Computed values

crystal  space group  system  theory  remark  result
gaseous SnCl2(OMe)  -  name: dichloro(methoxo)tin  ωB97M-V without VV10//ωB97X-D3(BJ)  -  net dipole moment 2.65 D
indium monophosphide  F-43m  In-site Be at the 30° P-core Shockley partial, Burgers vector 1/6⟨112⟩, line along ⟨110⟩, glide plane (111), core structure: glide set, with its core atoms paired along the line, one defect per 16.7 Å of line  dielectric-dependent r2SCAN hybrid on r2SCAN geometries  the same calculation in r2SCAN missed its lab check in Si; includes the potential of a charged line, which depends on the cell  binding energy to the dislocation in charge state -1 (positive = attractive) 0.29 eV
copper dialuminide  I4/mcm  pair of substitutional titanium (replacing aluminum) and interstitial hydrogen atoms, θ phase structure, 96-site supercell, 1.87 Å apart, sharing 2 host neighbours, H beside 2 Al  DFT-r2SCAN  -  minimum H-Al distance 1.75 angstrom
pristine Cu(111)  -  surface Cu atom (bonded to 9 Cu, and to Ge of the adsorbate; level with the adsorbate-free surface's top heavy atom; one of 2 alike) beside intact adsorbed Ge2H6, adsorbate coverage of 1.14 per nm²  r2SCAN+rVV10  partly dissociated, with a bond stretched by over 18%; at best metastable, as a reacted form is lower  minimum bond distance r<sub>min</sub>(Cu–Cu) 2.48 angstrom; maximum Cu–Cu bond length 2.57 angstrom; bond length between surface Cu and adsorbate Ge 2.86 angstrom
amorphous In-Zn oxide (In:Zn = 1:3)  -  O atom (bonded to 2 In and 2 Zn; 2.94 Å from the defect) at an O vacancy (charge 0; the missing O was bonded to 1 In and 3 Zn; nearest metals Zn at 1.7 Å, Zn at 1.8 Å, In at 2.0 Å, Zn at 2.4 Å and In at 3.3 Å)  DFT-r2SCAN  not checked against measurements; a learned potential made the glass; with the core hole its sign may differ  O 1s binding energy shift in the initial-state approximation, relative to the O mean in the pristine film 0.19 eV; initial-state chemical shift of the O 1s XPS binding energy from the same atom's defect-free value 0.01 eV
C  Fd-3m  Ce on C's site, neutral, 1e20 defects/cm³  r2SCAN + T-matrix and Boltzmann transport  this method missed its lab check  lattice thermal conductivity (T = 300 K, boundary mean free path Λ<sub>b</sub> = 20 nm) 58.9 W/mK; lattice thermal conductivity (T = 300 K, boundary mean free path Λ<sub>b</sub> = 100 nm) 150 W/mK; lattice thermal conductivity (T = 300 K, boundary mean free path Λ<sub>b</sub> = 1000 nm) 265 W/mK
amorphous In-Ga-Zn oxide (In:Ga:Zn = 4:1:1)  -  In atom (bonded to 5 O; 3.93 Å from the defect) at an O vacancy (charge +2; the missing O was bonded to 2 In and 2 Ga; nearest metals Ga at 2.2 Å, In at 2.3 Å, In at 2.5 Å, Ga at 2.8 Å and Zn at 3.3 Å)  HSE06 on r2SCAN geometries  such values missed their lab check, which had only other elements; a learned potential made the glass; includes a lasting rearrangement of the glass  C_Q(¹¹⁵In) 214 MHz
bare GaN(10-10)  -  C atom (in C3H9Si; bonded to 3 H and Si; C-Si 1.91 Å) of the adsorbed product of the step SiMe3(NMe2) → SiMe3* + NMe2*, coverage 1.01 per nm²  PBEsol ΔSCF on r2SCAN+rVV10 geometries  its lab check passed, but had no case like this; the product may have lower forms  binding energy E<sub>b</sub> of the carbon 1s level with respect to the vacuum level of the surface without adsorbates (calibrated to one measured line) 289.36 eV
defect complex of an oxygen vacancy and an added hydrogen atom near the a-HfO<sub>2</sub>/a-InGaZnO<sub>4</sub> heterointerface  -  within non-crystalline InGaZnO<sub>4</sub>, 2.4 Å from interface no. 1  DFT-r2SCAN  one site in one model; includes a wider rearrangement of the stack; a lower structure may be missing; the passivant doesn't stay bonded at the defect; its depth differs with its charge; not checked against measurements  binding energy (positive if bound) relative to interstitial H 5.8 Å into the amorphous InGaZnO<sub>4</sub>, Fermi level at the VBM of amorphous InGaZnO<sub>4</sub> 0.01 eV; E<sub>B</sub>, positive when bound, relative to interstitial H 5.8 Å deep in amorphous InGaZnO<sub>4</sub>, E<sub>F</sub> at the centre of the amorphous InGaZnO<sub>4</sub> gap 0.01 eV; binding energy versus interstitial H 5.8 Å into amorphous InGaZnO<sub>4</sub>, positive if bound, n-type limit with E<sub>F</sub> at the a-InGaZnO<sub>4</sub> CBM 0.01 eV
TiSi2  Fddd  C trapped at a vacancy of Si, C next to 3 Si and 1 Ti  DFT-r2SCAN  -  minimum C-Si distance 1.92 angstrom; minimum C-Ti distance 2.47 angstrom; distance from C to the nearest ideal Si lattice site (vacant) 1.70 angstrom
wurtzite AlN co-doped with Ca (8.33% of cation sites) and Ti (8.33% of cation sites)  -  zero pressure, one Al<sub>40</sub>Ca<sub>4</sub>Ti<sub>4</sub>N<sub>48</sub> SQS, single-domain state  DFT-r2SCAN  not checked against measurements  elastic modulus C11 337 GPa; elastic modulus C12 137 GPa; elastic modulus C13 115 GPa; elastic modulus C33 298 GPa; elastic modulus C44 103 GPa
amorphous oxide with a metal composition of In:Ga:Zn = 4:2:3  -  O atom (bonded to 4 Zn; 3.96 Å from the defect) at interstitial H (charge +1; as a hydroxyl; nearest metals Zn at 2.2 Å, Zn at 2.6 Å, In at 2.6 Å, In at 2.7 Å and In at 2.8 Å)  DFT-r2SCAN  not checked against measurements; a learned potential made the glass; without the cell's charged background, about 0.2 eV higher per unit of positive charge; with the core hole its sign may differ  O 1s binding energy shift in the initial-state approximation, relative to the O mean in the pristine film 0.28 eV; initial-state chemical shift of the O 1s XPS binding energy from the same atom's defect-free value 0.12 eV
a-In<sub>2</sub>O<sub>3</sub>  -  In atom (bonded to 6 O; 2.52 Å from the defect) at interstitial H (charge +1; as a hydroxyl; nearest metals In at 2.5 Å, In at 2.5 Å, In at 2.6 Å, In at 2.7 Å and In at 2.8 Å)  LAK on r2SCAN geometries  such values missed their lab check, which had only other elements; a learned potential made the glass  C_Q(¹¹⁵In) 124 MHz
gas-phase dissociation Al(OiPr)3⁺ → Al(OiPr)2⁺ (rearranged) + OiPr  -  -  ωB97M-V//ωB97X-D3(BJ)  not checked against measurements  dissociation energy D_0 2.30 eV
a-Si<sub>3</sub>N<sub>4</sub> with an areal density of 4.3 per nm² for NH<sub>2</sub> and 4.3 per nm² for NH  -  reaction N-H* + MoCp2H2 → N-MoH(C5H5)2* + H2 (MoCp2H2 = bis(cyclopentadienyl)dihydridomolybdenum), slab cell with a surface area of 1.16 nm²  HSE06-D3(BJ)//r2SCAN+rVV10  r2SCAN+rVV10 missed its lab check on barriers; its edge-sharing tetrahedra may be unusually reactive; one patch of a glass that a learned potential made; the slab has a lower form  surface reaction barrier starting from the adsorbed state 2.81 eV; transition-state energy referenced to the reactants at infinite separation 1.82 eV
w-AlN with 12.5% Zr and 4.17% compensating vacancies on the cation sublattice  -  zero pressure, one Al<sub>40</sub>Zr<sub>6</sub>N<sub>48</sub> SQS  DFT-r2SCAN  -  longitudinal acoustic velocity along c (open circuit) 9.28 km/s
HfO2  Pca21  interstitial O next to interstitial O, in its lowest form at each charge  DD-r2SCAN  not checked against measurements  minimum principal component of the elastic dipole tensor, charge state +2, Fermi level at the valence band maximum (positive for expansion) 13.0 eV; elastic dipole P<sub>mid</sub> (intermediate eigenvalue, positive for outward expansion of the crystal), charge +2, E<sub>F</sub> = VBM 23.6 eV; largest principal elastic dipole component, q = +2, Fermi level referenced to and set at the VBM (positive sign for lattice dilation) 36.7 eV
Sc adatom on suspended graphene with a double vacancy in which 4 of the edge carbons are substituted by N  -  relaxed adsorption geometry  r2SCAN+rVV10  this method missed its lab check  perpendicular distance from the mid-plane of the sheet 0.84 angstrom
gas-phase ion-pair formation e⁻ + IrCp(CO)(SMe2) → Ir(CO)(SMe2)⁺ + Cp⁻ + e⁻  -  -  PBE0-D3(BJ)//ωB97X-D3(BJ)  not checked against measurements; a ground state's spin is unsure  0 K thermochemical limit for the reaction 9.15 eV
an extra Ga atom in hydrogenated amorphous silicon carbonitride (SiCN:H) with 21% H  -  mean over cells' lowest sites  HSE06 on r2SCAN geometries  not checked against measurements; the glass is a bond-switching model; the guest binds to a flaw of the glass in some cells  (3+/1+) CTL above the VBM 0.82 eV; (1+/0) CTL above the VBM 2.14 eV
non-crystalline TiO<sub>2</sub> with 4.1 surface OH groups per square nanometer  -  tricarbonyl(trimethylenemethane)ruthenium adsorbed on a full inhibitor layer of acetic acid (bound by AcOH + OH* → C2H3O2* + H2O; 4.1 per nm²), less one molecule per cell,, slab cell with a surface area of 1.46 nm²  transition-state theory on r2SCAN+rVV10  not checked against measurements; one patch of a glass that a learned potential made; with estimated vibrations  Arrhenius E<sub>des</sub> for intact molecular desorption at 250 °C 0.68 eV; log10 of the pre-exponential factor for molecular desorption in s⁻¹ at 250 °C 17.6; log10(k<sub>des</sub>/s⁻¹) for molecular desorption at 150 °C 9.4; log10(k<sub>des</sub>/s⁻¹) for molecular desorption at 250 °C 11.0; log10(k<sub>des</sub>/s⁻¹) for molecular desorption at 350 °C 12.0
gas-phase ion-pair formation e⁻ + Ta(O)Me2 → Ta(O)Me⁺ + CH3⁻ + e⁻  -  -  CCSD(T)//ωB97X-D3(BJ)  not checked against measurements  0 K thermochemical limit for the reaction 10.54 eV
MgSiO<sub>3</sub> (amorphous)  -  reaction Si-O + NH3 → Si-NH2 + H-O of one molecule with one Si-O bond, scission of a representative 1.63 Å bond, with 4 O around the attacked silicon and 2 Si subtending 125° at the leaving oxygen  PBE0-D3(BJ) on r2SCAN+rVV10 geometries  the same calculation in r2SCAN+rVV10 missed its lab check on reaction energies; a learned potential made the glass; other bonds change too; the search is unsure in glasses with a metal  product-state energy with the free molecule plus empty glass as the zero of energy (negative = more stable) 1.62 eV
YCoC<sub>2</sub>  Amm2  crystal structure from r²SCAN, cell edges a, b, c in order of increasing length  LAK  -  ballistic conductance per unit area across the (111) plane 0.278 ×10¹⁵ S/m²
initially bare Si(100), with buckled dimers (p(2×2)), after adsorbing 13.5 H per nm²  -  removal of one surface atom as SiH4(g), 1.18 nm² cell  rev-vdW-DF2//r2SCAN+rVV10  not checked against measurements; a rebuilt layer, which a real surface needn't reach; an upper bound  lowest-energy removal cost among the sites examined, any ligands taken off the surface 0.19 eV
clean NiSi(010) (Pnma setting, b the shortest axis)  -  S atom (bonded to 2 C, and to Si of the surface) of intact adsorbed thiophene, adsorbate coverage of 0.89 per nm²  PBEsol ΔSCF on r2SCAN+rVV10 geometries  not checked against measurements; the thin slab distorts; the surface is metastable, as it has a lower form  core-level S 2p3/2 binding-energy shift (relative to S bonded to 2 C in gaseous thiophene, after adding the adsorbate-free surface's work function) -1.51 eV
the gas-phase dissociative ionization e⁻ + SnH2Me → SnH2 + CH3⁺ + 2 e⁻  -  -  PBE0-D3(BJ)//ωB97X-D3(BJ)  not checked against measurements  0 K thermochemical limit for the reaction 11.75 eV
the reaction RuH2(PF3)3* → RuH2(PF3)2* + PF3* on Ru(0001)  -  -  harmonic transition-state theory on RPBE//rev-vdW-DF2  a ligand is bound by another atom than usual; an earlier saddle may be higher  log10(k<sub>rev</sub>/s⁻¹) at 300 °C, per site at unit coverages 10.0
amorphous oxide with a metal composition of In:Ga:Zn = 3:1:1  -  In atom (bonded to 4 O; to 5 O without the defect; 2.77 Å from the defect) at interstitial H (charge -1; as H on metal; nearest metals In at 1.8 Å, In at 2.2 Å, Ga at 2.6 Å, In at 2.8 Å and In at 3.4 Å)  DFT-r2SCAN  not checked against measurements; a learned potential made the glass; usually not the lowest form at this charge; includes a lasting rearrangement of the glass; without the cell's charged background, about 0.2 eV higher per unit of positive charge; with the core hole its sign may differ  In 1s binding energy shift in the initial-state approximation, relative to the In mean in the pristine film -0.05 eV; initial-state chemical shift of the In 1s XPS binding energy from the same atom's defect-free value -0.22 eV
Ti on the Si site at the (114)[1-10] symmetric tilt grain boundary in C11b WSi<sub>2</sub>  -  one Si atom replaced by solute per 0.82 nm² of GB, 2.6 Å from the boundary plane  DFT-r2SCAN  not checked against measurements  E<sub>seg</sub> vs. substitutional solute in bulk WSi<sub>2</sub> (E<sub>seg</sub> < 0: segregation favored) -0.54 eV
gaseous FeI2(CO)2  -  name: dicarbonyldiiodoiron  ωB97M-V//ωB97X-D3(BJ)  a ground state's spin is unsure  iron 3d content of the orbital vacated by vertical electron removal 89 %; carbon 2p content of the orbital vacated by vertical electron removal 5 %; r<sub>rms</sub> (ionized orbital, vertical ionization) 1.1 angstrom
amorphous SiO<sub>2</sub> surface carrying 4.1 × 10¹⁴ OH/cm²  -  band of the symmetric C-H stretch of CH2 bonded to C and N (2 modes per cell) at the reacting site after the step O-H* + Hf(NEtMe)4 → O-Hf(NEtMe)3* + HNEtMe, A<sub>cell</sub> = 1.5 nm²  rev-vdW-DF2  such values missed their lab check in r2SCAN+rVV10; one small patch, and a learned potential made the glass; the product may have lower forms  intensity-weighted mean harmonic frequency 2856 cm-1